r2SCAN predicts that a complex of gallium-site indium and a fluorine interstitial defect (In_Ga–F_i) in alpha-GaN (charge -1, Cs symmetry, atom: the defect's F, with 3 Ga, 6 N and 1 In as neighbours) (remark: further local modes may be missing) has an Einstein frequency along the stiffest axis (all other atoms fixed) of 481 cm^-1, an Einstein wavenumber along the intermediate principal axis (all other atoms fixed) of 462 cm^-1 and an Einstein wavenumber along the softest principal axis (all other atoms fixed) of 402 cm^-1.